Simulation summary

crystal	space group	method	result
barium scandium sulfide (BaSc2S4)	Pnma	r2SCAN shifted to the HSE06 gap	RI (long-wavelength limit) 2.49; high-frequency dielectric constant 6.22; refractive index at a wavelength of 589 nm 2.68; birefringence Δn at long wavelengths 0.073; optical anisotropy Δn (589 nm) 0.104; E_onset (direct absorption, α = 1/μm) 2.88 eV
C8H16N2O6Zn	P21/c	r2SCAN+rVV10 shifted to the HSE06 gap	RI (long-wavelength limit) 1.63; high-frequency dielectric constant 2.64; refractive index at a wavelength of 589 nm 1.64; birefringence Δn at long wavelengths 0.075; optical anisotropy Δn (589 nm) 0.078; Abbe value 65
aluminum tin selenide (AlSn4Se6)	P1	r2SCAN+rVV10 shifted to the HSE06 gap	RI (long-wavelength limit) 3.07; high-frequency dielectric constant 9.43; refractive index at a wavelength of 589 nm 3.72; birefringence Δn at long wavelengths 0.343; optical anisotropy Δn (589 nm) 0.648; E_onset (direct absorption, α = 1/μm) 1.22 eV
lanthanum bismuth oxide (LaBiO3)	Pnma	r2SCAN shifted to the HSE06 gap + spin-orbit coupling	RI (long-wavelength limit) 2.21; high-frequency dielectric constant 4.87; refractive index at a wavelength of 589 nm 2.29; birefringence Δn at long wavelengths 0.091; optical anisotropy Δn (589 nm) 0.105; Abbe value 19
strontium chromium fluoride (SrCrF6)	C2/m	r2SCAN+U shifted to the HSE06 gap	RI (long-wavelength limit) 1.64; high-frequency dielectric constant 2.68; refractive index at a wavelength of 589 nm 1.67; birefringence Δn at long wavelengths 0.088; optical anisotropy Δn (589 nm) 0.100; Abbe value 25
cesium potassium platinum fluoride (CsKPtF6)	P-31c	r2SCAN shifted to the HSE06 gap	RI (long-wavelength limit) 1.46; high-frequency dielectric constant 2.15; refractive index at a wavelength of 589 nm 1.48; birefringence Δn at long wavelengths 0.008; optical anisotropy Δn (589 nm) 0.008; Abbe value 55
C13H12N2O3	P-1	r2SCAN+rVV10 shifted to the HSE06 gap	RI (long-wavelength limit) 1.77; high-frequency dielectric constant 3.14; refractive index at a wavelength of 589 nm 1.82; birefringence Δn at long wavelengths 0.237; optical anisotropy Δn (589 nm) 0.266; Abbe value 25
potassium cadmium phosphide (KCdP)	P4/nmm	r2SCAN+rVV10 shifted to the HSE06 gap	RI (long-wavelength limit) 2.80; high-frequency dielectric constant 7.82; refractive index at a wavelength of 589 nm 3.20; birefringence Δn at long wavelengths 0.167; optical anisotropy Δn (589 nm) 0.086; E_onset (direct absorption, α = 1/μm) 1.40 eV
LiNbCoGa	F-43m	r2SCAN shifted to the HSE06 gap	RI (long-wavelength limit) 4.70; high-frequency dielectric constant 22.1; refractive index at a wavelength of 589 nm 7.48; E_onset (direct absorption, α = 1/μm) 1.70 eV; calculated onset–gap separation (E_onset − E_gap) 0.36 eV; E_onset (direct absorption, α = 10/μm) 2.07 eV
nickel aluminum sulfide (NiAl2S4)	P4122	r2SCAN shifted to the HSE06 gap	RI (long-wavelength limit) 2.47; high-frequency dielectric constant 6.12; refractive index at a wavelength of 589 nm 2.61; birefringence Δn at long wavelengths 0.031; optical anisotropy Δn (589 nm) 0.058; Abbe value 12
rubidium lead zirconium oxide (Rb2PbZr3O8)	R3m	r2SCAN shifted to the HSE06 gap	RI (long-wavelength limit) 1.93; high-frequency dielectric constant 3.71; refractive index at a wavelength of 589 nm 1.97; birefringence Δn at long wavelengths 0.134; optical anisotropy Δn (589 nm) 0.146; Abbe value 28
bismuth molybdenum oxide (Bi2MoO6)	Pca21	r2SCAN shifted to the HSE06 gap	RI (long-wavelength limit) 2.39; high-frequency dielectric constant 5.72; refractive index at a wavelength of 589 nm 2.49; birefringence Δn at long wavelengths 0.090; optical anisotropy Δn (589 nm) 0.115; Abbe value 18
Fe2O(PO4)	Pnma	r2SCAN+U shifted to the HSE06 gap	RI (long-wavelength limit) 1.96; high-frequency dielectric constant 3.86; refractive index at a wavelength of 589 nm 2.19; birefringence Δn at long wavelengths 0.123; optical anisotropy Δn (589 nm) 0.443; E_onset (direct absorption, α = 1/μm) 2.01 eV
Rb3Na2CeF9	P-3m1	r2SCAN shifted to the HSE06 gap	RI (long-wavelength limit) 1.46; high-frequency dielectric constant 2.12; refractive index at a wavelength of 589 nm 1.47; birefringence Δn at long wavelengths 0.019; optical anisotropy Δn (589 nm) 0.022; Abbe value 50
cadmium tin oxide (Cd2Sn3O8)	C2/m	r2SCAN shifted to the HSE06 gap	RI (long-wavelength limit) 1.93; high-frequency dielectric constant 3.71; refractive index at a wavelength of 589 nm 1.97; birefringence Δn at long wavelengths 0.040; optical anisotropy Δn (589 nm) 0.038; Abbe value 25
lithium actinium rhenium nitride (Li2AcReN4)	Pmn21	r2SCAN shifted to the HSE06 gap	RI (long-wavelength limit) 2.45; high-frequency dielectric constant 5.99; refractive index at a wavelength of 589 nm 2.58; birefringence Δn at long wavelengths 0.061; optical anisotropy Δn (589 nm) 0.079; Abbe value 15
La3BiO7	Cmcm	r2SCAN shifted to the HSE06 gap	RI (long-wavelength limit) 2.08; high-frequency dielectric constant 4.33; refractive index at a wavelength of 589 nm 2.15; birefringence Δn at long wavelengths 0.024; optical anisotropy Δn (589 nm) 0.037; Abbe value 21
lithium silver tin chloride (LiAgSn2Cl6)	R3	r2SCAN+rVV10 shifted to the HSE06 gap	RI (long-wavelength limit) 1.99; high-frequency dielectric constant 3.95; refractive index at a wavelength of 589 nm 2.05; birefringence Δn at long wavelengths 0.034; optical anisotropy Δn (589 nm) 0.043; Abbe value 21
GdDyH2I4	P-6m2	r2SCAN+rVV10 shifted to the HSE06 gap	RI (long-wavelength limit) 2.24; high-frequency dielectric constant 5.00; refractive index at a wavelength of 589 nm 2.31; birefringence Δn at long wavelengths 0.018; optical anisotropy Δn (589 nm) 0.026; Abbe value 22
rubidium lead magnesium fluoride (Rb2PbMgF6)	Fm-3m	r2SCAN shifted to the HSE06 gap	RI (long-wavelength limit) 1.56; high-frequency dielectric constant 2.42; refractive index at a wavelength of 589 nm 1.57; Abbe value 51; E_onset (direct absorption, α = 1/μm) 6.74 eV; calculated onset–gap separation (E_onset − E_gap) 0.15 eV
tohdite (Al5O7(OH))	-	r2SCAN shifted to the HSE06 gap	RI (long-wavelength limit) 1.69; high-frequency dielectric constant 2.86; refractive index at a wavelength of 589 nm 1.70; birefringence Δn at long wavelengths 0.005; optical anisotropy Δn (589 nm) 0.005; Abbe value 87
AgGaAt4	I-4	r2SCAN+rVV10 shifted to the HSE06 gap	RI (long-wavelength limit) 2.35; high-frequency dielectric constant 5.55; refractive index at a wavelength of 589 nm 2.61; birefringence Δn at long wavelengths 0.001; optical anisotropy Δn (589 nm) 0.038; E_onset (direct absorption, α = 1/μm) 2.32 eV
ordered Hf0.5Ti0.5Cl3	P-31c	r2SCAN+U+rVV10 shifted to the HSE06 gap	RI (long-wavelength limit) 1.95; high-frequency dielectric constant 3.80; refractive index at a wavelength of 589 nm 2.17; birefringence Δn at long wavelengths 0.108; optical anisotropy Δn (589 nm) 0.391; E_onset (direct absorption, α = 1/μm) 2.07 eV
In4SnSe7	Pc	r2SCAN+rVV10 shifted to the HSE06 gap	RI (long-wavelength limit) 2.59; high-frequency dielectric constant 6.72; refractive index at a wavelength of 589 nm 2.89; birefringence Δn at long wavelengths 0.079; optical anisotropy Δn (589 nm) 0.105; E_onset (direct absorption, α = 1/μm) 2.27 eV